DFT results

gaseous SiH2(OH2), name: aquadihydridosilicon
functional: ωB97M-V//ωB97X-D3(BJ)
Si 3p share of the extra electron's orbital in the fragmented anion: 99 %
root-mean-square radius of the extra electron's orbital in the fragmented anion: 2.0 Å

SiCl$_4$ adsorbed on the amorphous Ta$_2$O$_5$ surface carrying 4.7 OH per square nanometre, undissociated, 0.79 molecules/nm²
functional: HSE06-D3//r2SCAN+rVV10
remark: not checked against measurements; one small patch, and a learned potential made the glass; the surface is metastable, as it has a lower form; at best metastable, as a reacted form is lower in r2SCAN+rVV10
adsorption energy (negative if bound): -0.87 eV

gas-phase ion-pair process e⁻ + ZrO(OH)$_2$ → ZrO(OH)⁺ + OH⁻ + e⁻
functional: r2SCAN-D4//ωB97X-D3(BJ)
remark: not checked against measurements
thermochemical threshold energy at 0 K: 10.18 eV

ZrC (Fm$\bar{3}$m), Cu diffusing by the vacancy mechanism, replacing zirconium, paired with a vacancy on the Zr sublattice, rich limits from elemental solids or vacancy formation energy falling to zero, secondary compounds ignored
functional: r²SCAN
remark: this method missed its lab check; a lower path may be missing; diffusion in real samples may be far faster
activation energy of diffusion with equilibrium vacancies (Zr-rich): 8.10 eV
activation energy of diffusion with equilibrium vacancies (C-rich): 6.96 eV

amorphous indium gallium zinc oxide with an atomic ratio of In:Ga:Zn = 5:1:3, O atom (bonded to 4 In; 2.70 Å from the defect) at interstitial H (charge +1; as a hydroxyl; nearest metals Zn at 2.2 Å, Ga at 2.4 Å, In at 2.5 Å, In at 2.8 Å and In at 2.9 Å)
functional: LAK on r2SCAN geometries
remark: such values missed their lab check; a learned potential made the glass
quadrupole coupling C_Q of ¹⁷O: -1.22 MHz

amorphous HfO2 with 6.7 F per nm², reaction HfI* + 3 F* → Hf vacancy + HfF3I(g) at a top Hf atom (originally bonded to 5 F and 1 O), 1.19 nm² cell
functional: r2SCAN+rVV10
remark: not checked against measurements; one patch of a glass that a learned potential made; the surface is metastable, as it has a lower form
desorption energy of the etch product: 4.34 eV

rutile TiO2 with 1 Ba for Ti and 2 F for O in 16 formula units, lowest arrangement found, stress-free, space group P1, the ideal rutile cell's axes a ≤ b
functional: LDA
remark: not checked against measurements; the rutile cell is partly reconstructed; the rutile cell can't hold a distortion that may lower it; the cell is polar, so this may be a frozen ferroelectric's response; undoped rutile TiO2 comes out much too soft; includes local shifts around the defects
ionic polarization from formal charges: 12.5 μC/cm²

amorphous indium gallium zinc oxide with an atomic ratio of In:Ga:Zn = 5:1:6, In atom (bonded to 5 O at 2.05 to 2.44 Å), no defects, quench #2
functional: LAK on r2SCAN geometries
remark: such values missed their lab check, which had only other elements; a learned potential made the glass
quadrupole coupling C_Q of ¹¹⁵In: 255 MHz

methylated a-SiO$_2$ (SiOCH model) with 2.8 Si-CH$_3$ and 1.4 OH per nm², reaction O-H* + AlMe3 → O-AlMe2* + CH4 (AlMe3 = trimethylaluminium), A = 1.45 nm² per cell
functional: r2SCAN+rVV10
remark: one patch of a glass that a learned potential made; the slab may have a lower form
Bader charge of the reacting O atom at the transition state: -1.57 e
Bader charge of the reacting H atom at the transition state: 0.54 e
Bader charge of the reacting Al atom at the transition state: 2.42 e
Bader charge of the reacting C atom at the transition state: -0.67 e

gaseous Ta(OMe)2⁺, triplet, cation of: dimethoxotantalum
functional: ωB97M-V//ωB97X-D3(BJ)
remark: the singlet is spin-contaminated, so the true gap may differ much; a ground state's spin is unsure
electronic energy of the singlet relative to the triplet: -0.07 eV

antipolar orthorhombic (Pbca) Hf0.5Zr0.5O2 with Mg on 3.12% of the cation sites and compensating vacancies on 1.56% of the O sites, clamped to the polar phase's (001) plane at -1% biaxial strain, in its own lowest orientation, one quasi-random Zr16Hf15MgO63 cell
functional: HSE06 on r2SCAN+rVV10 geometries
remark: not checked against measurements
energy relative to the polar Pca21 film: -13.9 meV per formula unit

Si3Ge (P-4m2) with Ga on 4.17% of the Si sites (1.5×10²¹ cm⁻³), ordered alloy, periodic array of neutral dopants, site beside 2 Si and 2 Ge, at the undoped r2SCAN lattice, site symmetry mm2, no spin-orbit coupling
functional: LAK on r2SCAN geometries
remark: not checked against measurements; another form is close in energy, and other methods may prefer it
Fermi level below the valence band edge: 0.390 eV
Fermi level below the conduction band edge: 1.211 eV

gas-phase reaction Sn(OSiMe3)4 → Sn(OSiMe3)3 + OSiMe3
functional: PBE0-D3(BJ)
remark: not checked against measurements
bond dissociation enthalpy at 298 K: 384.5 kJ/mol
reaction entropy at 298 K and 1 bar: 195 J/(mol K)

gaseous Nb(O)H2, name: dihydridooxoniobium
functional: binary-encounter-Bethe (BEB) theory on Hartree-Fock orbitals with an ωB97M-V threshold
remark: not checked against measurements; Hartree-Fock's electronic state may differ from DFT's
peak total electron-impact ionization cross section: 6.97 Å²
electron energy at the peak of the ionization cross section: 74 eV

clean 2×1-reconstructed Si(001) surface, band of the Si-H stretch of SiH3 bonded to Si (the higher in wavenumber of 2 such; one mode per cell) at the reacting site after the step Si2H6(g) → Si2H5* + H* (at the two atoms of one dimer (bare Si and bare C)), in-plane cell area of 2.4 nm²
functional: PBEsol
remark: the product may have lower forms
harmonic wavenumber: 2103 cm-1

non-crystalline InGaZnO$_4$, O atom (bonded to 1 In, 1 Ga and 2 Zn; 2.67 Å from the defect) at an O vacancy (charge +2; the missing O was bonded to 2 In and 2 Ga; nearest metals Ga at 2.2 Å, In at 2.3 Å, Ga at 2.3 Å, In at 2.7 Å and Zn at 3.0 Å)
functional: HSE06 on r2SCAN geometries
remark: such values missed their lab check; a learned potential made the glass; includes a lasting rearrangement of the glass; the sign means little, as η is near 1
quadrupole coupling C_Q of ¹⁷O: -2.75 MHz

cation–anion codoped Pca2₁ ZrO$_2$ (Ga on 3.12% of cation sites, F on 1.56% of anion sites), no applied stress, one SQS realization with cell contents Zr$_{31}$GaO$_{63}$F
functional: r2SCAN+rVV10
effective coordination number of F: 2.7
mean bond length of F: 2.181 Å

TiN(111)/o-Hf$_{0.5}$Zr$_{0.5}$O$_2$/TiN(111) heterostructure with extra O at an areal density of 5.6 nm⁻², N atom (bonded to 6 Ti at 2.06 to 2.16 Å; 1.0 Å into the electrode from the electrode's outer plane that the polarization points towards) in a stack
functional: r2SCAN ΔSCF
remark: atoms' shifts narrowly missed their lab check; one small model of the interface; the oxide has a head-to-head domain wall
core-level N 1s binding energy (from the Fermi level, calibrated to one measured line): 397.64 eV
core-level N 1s binding-energy shift (relative to the mean line inside the electrode): 0.67 eV

non-crystalline In-Ga oxide of metal composition In:Ga = 3:1, O atom (bonded to 3 In and 1 Ga; to 2 In and 1 Ga without the defect; 3.21 Å from the defect) at an O vacancy holding one H (charge -1; as H on metal; the missing O was bonded to 2 In and 1 Ga; nearest metals In at 2.0 Å, In at 2.0 Å, In at 3.4 Å, In at 3.4 Å and In at 3.5 Å)
functional: r²SCAN
remark: not checked against measurements; a learned potential made the glass; metals trap two of the electrons, and in HSE06 such forms are almost never as stable as charge +1; without the cell's charged background, about 0.2 eV higher per unit of positive charge; with the core hole its sign may differ
initial-state O 1s binding-energy shift (relative to its element's mean in the defect-free film): 0.16 eV
initial-state O 1s binding-energy shift (relative to the same atom without the defect): 0.13 eV

4H-SiC(0001), with one H on each top Si atom, reaction Si-H* + Hf(NMe2)4 → Si-NMe2* + HfH(NMe2)3 (Hf(NMe2)4 = tetrakis(dimethylamido)hafnium), 0.98 nm² cell
functional: ωB97M-V//r2SCAN+rVV10
remark: r2SCAN+rVV10 missed its lab check on barriers; on the hexagonally stacked one of this polytype's two terraces
activation barrier (from the adsorbed state): 1.98 eV
transition-state energy (relative to the separated reactants): 1.24 eV

Ca-substituted polar orthorhombic ZrO$_2$ with Ca on 3.12% of cation sites and 1.56% of the O sites vacant to compensate it, (001) film, equibiaxial strain -3%, one SQS realization, cell contents Zr$_{31}$CaO$_{63}$
functional: r2SCAN+rVV10
effective coordination number of Ca: 5.8
mean bond length of Ca: 2.270 Å
effective coordination number of Zr: 6.7
mean bond length of Zr: 2.120 Å
effective coordination number of O: 3.4
mean bond length of O: 2.120 Å

bare Ir(111), O atom (bonded to C; O-C 1.17 Å; one of 3 alike) of intact adsorbed Mo(CO)6, coverage 0.98 per nm²
functional: r2SCAN ΔSCF on r2SCAN+rVV10 geometries
remark: not checked against measurements; at best metastable, as a reacted form is lower
core-level O 1s binding-energy shift (relative to O bonded to C in gaseous hexacarbonylmolybdenum, after adding the adsorbate-free surface's work function): -3.08 eV
initial-state part of the O 1s shift (relative to O bonded to C in gaseous hexacarbonylmolybdenum, after adding the adsorbate-free surface's work function): -0.59 eV
final-state (screening) part of the O 1s shift (relative to O bonded to C in gaseous hexacarbonylmolybdenum, after adding the adsorbate-free surface's work function): -2.49 eV

He + Au system (two neutral atoms in free space), most stable electronic state found, E = 0 for the dissociated atoms
functional: scalar-relativistic Hartree-Fock
remark: not checked against measurements
interaction energy (0.1 Å apart): 9628.4 eV
interaction energy (0.125 Å apart): 6559.0 eV
interaction energy (0.15 Å apart): 4665.3 eV
interaction energy (0.2 Å apart): 2582.1 eV
interaction energy (0.25 Å apart): 1581.5 eV
interaction energy (0.3 Å apart): 1042.9 eV

cleavage of the Y–O bond by H$_2$O$_2$ (O–O bond retained) in water for the YF$_2$(H$_2$O)-OY(OH)$_2$(H$_2$O) cluster model of Y$_2$O$_3$, microsolvated by 3 extra waters, 1 mol/L etchant, metal binds the entering ligand first
functional: ωB97M-V/SMD//B3LYP-D4
remark: this method missed its lab check; includes the metal's uptake of water; the metal may hold too few waters; forms with a further bridge, which can be much lower, were left out
Gibbs energy of the reactant complex relative to the separated reactants (25 °C): -57.3 kJ/mol
Gibbs energy of the first transition state relative to the separated reactants (Y-O forms and H transfer, 25 °C): -45.6 kJ/mol
Gibbs energy of the intermediate relative to the separated reactants (with the bond whole and a new group other than water on the metal, 25 °C): -95.1 kJ/mol
Gibbs energy of the second transition state relative to the separated reactants (Y-O forms and Y-O breaks, 25 °C): -51.9 kJ/mol
Gibbs energy of the product complex relative to the separated reactants (25 °C): -53.0 kJ/mol